Calculated properties

MS-PBEl gives tetragonal ditungsten boride (W2B) (space group I4/mcm) (-0.75% uniaxial strain along [001]) a DOS within ~0.2 eV of E_F of 0.575 states/eV per atom.
GGA-PBEsol predicts that WAlO4 (space group Cmmm) has a DOS within ~0.2 eV of E_F of 0.205 states/eV per atom, a Voigt–Reuss–Hill shear modulus of 143.8 GPa, a VRH Young's modulus of 363.0 GPa, a Hill-averaged Poisson ratio of 0.262, a longitudinal wave velocity of the polycrystalline aggregate of 7.635 km/s and a S-wave velocity of the polycrystalline material of 4.336 km/s.
rev-vdW-DF2 predicts that trigonal GST-225 (remark: doubtful: the k-mesh, or the interpolation on it, may be too coarse) has a DOS within ~0.2 eV of E_F of 0.107 states/eV per atom.
HSE predicts that orthorhombic ScMg3Te4 (space group Cmmm) (on the lattice of Mg3YTe4) has a DOS within ~0.2 eV of E_F of 0.334 states/eV per atom.
GAM gives rhombohedral Au4AgPt2Ru (space group R-3m) a DOS within ~0.2 eV of E_F of 0.572 states/eV per atom, a near-E_F spin polarization of -55.81 % and a maximum local spin moment of 2.168 μB.
r²SCAN predicts that tetragonal ScYGe (space group I4/mmm) (on the lattice of YNbGe) has a DOS within ~0.2 eV of E_F of 1.173 states/eV per atom.
r²SCAN gives monoclinic Ni3Pt4W2 (space group C2/m) a DOS within ~0.2 eV of E_F of 0.444 states/eV per atom.
DFT-LDA predicts that trigonal VTa2SiC4 (space group P3m1) has a DOS within ~0.2 eV of E_F of 0.396 states/eV per atom.
r2SCAN+rVV10 gives orthorhombic Al6W2Ta (space group C222) a DOS within ~0.2 eV of E_F of 0.666 states/eV per atom.
HSEsol+SOC gives trigonal Al2Au3PdCa2 (space group P3m1) a DOS within ~0.2 eV of E_F of 0.425 states/eV per atom.
LAK gives rhombohedral CuLaO3 a DOS within ~0.2 eV of E_F of 0.244 states/eV per atom.
HSE12s predicts that Y3ScIn4 (space group Im-3m) has a DOS within ~0.2 eV of E_F of 0.432 states/eV per atom.
DFT-LDA predicts that orthorhombic Cd3SnSeTe3 (space group Amm2) has a DOS within ~0.2 eV of E_F of 0.148 states/eV per atom.
WC gives orthorhombic Al3CuIr4 (space group Pmmm) a DOS within ~0.2 eV of E_F of 0.382 states/eV per atom.
HISS gives Hf3Zr3Ta2N2 (space group Fmmm) a DOS within ~0.2 eV of E_F of 0.400 states/eV per atom.
GGA-PBEsol predicts that LiBi (space group Pm-3m) has a DOS within ~0.2 eV of E_F of 0.340 states/eV per atom and an average band velocity magnitude at E_F of 14.27 10⁵ m/s.
DFT-LDA gives triclinic Pd2IrGe4 (space group P-1) (-1% uniaxial strain along [001]) a DOS within ~0.2 eV of E_F of 0.330 states/eV per atom.
HSE12s predicts that Ta5C3As2 (space group R-3m) (on the lattice of Ta5C3P2) has a DOS within ~0.2 eV of E_F of 0.273 states/eV per atom.
MS-PBEl predicts that cubic ordered BaMo0.5W0.5O3 (space group Fm-3m) has a DOS within ~0.2 eV of E_F of 0.170 states/eV per atom, a near-E_F spin polarization of -66.40 % and a maximum local spin moment of 1.858 μB.
HSE predicts that rhombohedral In4NiPd2 (space group R-3m) has a DOS within ~0.2 eV of E_F of 0.390 states/eV per atom.
HSE gives MnCo2PtNi4 (space group P4/mmm) a DOS within ~0.2 eV of E_F of 0.375 states/eV per atom, a near-E_F spin polarization of -47.94 % and a maximum local spin moment of 3.784 μB.
rSCAN predicts that monoclinic Al6Cu (space group C2/m) (at 15 GPa) has a DOS within ~0.2 eV of E_F of 0.279 states/eV per atom.
GGA-PBEsol predicts that orthorhombic Rh2Cu2WTi (space group Imm2) has a DOS within ~0.2 eV of E_F of 0.989 states/eV per atom.
GGA-PBEsol predicts that Mn5Ir4 (space group I4/mmm) (remark: not the ground state; doubtful) has a DOS within ~0.2 eV of E_F of 0.853 states/eV per atom, a near-E_F spin polarization of 15.47 % and a maximum local spin moment of 2.443 μB.
BEEF-vdW gives hexagonal PbTaSe2 (space group P63/mmc) a DOS within ~0.2 eV of E_F of 0.470 states/eV per atom.
HSE gives tetragonal Ru5WSi4 (space group P4/mmm) (remark: doubtful) a DOS within ~0.2 eV of E_F of 0.212 states/eV per atom.
HSE predicts that cubic RuMn7 (space group Im-3m) has a DOS within ~0.2 eV of E_F of 0.568 states/eV per atom, a near-E_F spin polarization of -39.09 % and a maximum local spin moment of 4.314 μB.
r²SCAN predicts that monoclinic ordered ScSi1.5Ge0.5 (space group Pm) has a DOS within ~0.2 eV of E_F of 0.354 states/eV per atom.
GAM predicts that TaW2S6 (space group Cm) (+1.6% uniaxial strain along [010], other dimensions held) has a DOS within ~0.2 eV of E_F of 0.293 states/eV per atom.
MS2 predicts that tetragonal Ta2PbBaO6 (space group P4/mmm) (+2% biaxial strain in the (001) plane, other dimensions held) has a DOS within ~0.2 eV of E_F of 0.365 states/eV per atom.
GGA-PBEsol gives Zr3TiC2Sn2 (space group P3m1) (+3.6% uniaxial strain along [11-20]) a DOS within ~0.2 eV of E_F of 0.434 states/eV per atom, an E(ε) − E(0) of 12.06 meV/atom and a uniaxial stress σ (positive in tension) of 6.486 GPa.
HSE gives AgCu3 (space group C2/m) (-1.2% biaxial strain in the (001) plane) a DOS within ~0.2 eV of E_F of 0.210 states/eV per atom and an average band velocity magnitude at E_F of 13.58 10⁵ m/s.